First-principles data

Sc$_{2}$Ni$_{3}$Ge$_{4}$ (space group Cmce) / r2SCAN meta-GGA / density 7.00 g/cm³ / energy above competing phases 40 meV/atom / cohesive energy 4.76 eV/atom / states at Fermi level 0.52 per eV per atom
B2 ZrCo, no spin / r2SCAN meta-GGA / density 7.89 g/cm³ / cohesive energy 5.31 eV/atom / states at Fermi level 1.166 per eV per atom; vs observed: ZrCo (Pm-3m): density = 7.7 g/cm³
Zn$_{15}$Si$_{17}$As$_{16}$P$_{16}$ (space group C2), no spin / r²SCANh / density 4.07 g/cm³
AgScSe$_{2}$ (space group P-3m1) / r2SCAN meta-GGA / density 5.91 g/cm³ / energy above competing phases -1 meV/atom / cohesive energy 4.27 eV/atom; vs observed: AgScSe2 (orthorhombic, AgErSe2 type, P212121): density = 5.33 g/cm³ (X-ray density)
Co(HCO$_{2}$)$_{2}$·2H$_{2}$O (space group P2$_{1}$/c) / r²SCAN+U / density 2.17 g/cm³ / energy above competing phases 75 meV/atom
Eu$_{2}$CuH$_{6}$ (space group Fm-3m) / r2SCAN meta-GGA / density 6.55 g/cm³ / energy above competing phases 71 meV/atom / cohesive energy 2.90 eV/atom / states at Fermi level 0.39 per eV per atom
Sc4NiZn (space group F-43m) / r2SCAN meta-GGA / density 4.28 g/cm³ / energy above competing phases 9 meV/atom / cohesive energy 4.01 eV/atom / states at Fermi level 1.24 per eV per atom
LiVO(AsO4) (space group Pnma) / r²SCAN+U / density 3.89 g/cm³ / energy above competing phases -28 meV/atom
CsCl-type CaPd (space group Pm-3m) / r²SCAN+rVV10 / density 5.76 g/cm³ / cohesive energy 3.97 eV/atom / states at Fermi level 0.324 per eV per atom
BiNbO$_{4}$ (space group Pnna) / r2SCAN meta-GGA / density 7.23 g/cm³ / energy above competing phases -37 meV/atom / cohesive energy 5.63 eV/atom; vs observed: BiNbO4 (phase not stated): density = 7.297 g/cm³ (from XRD lattice parameters)
Zn5SeS4 (space group I-4) / r2SCAN meta-GGA / density 4.40 g/cm³ / cohesive energy 3.12 eV/atom
BiCu16In8Al7Se16S16 (space group P1) / r²SCANh / density 4.92 g/cm³ / energy above competing phases 50 meV/atom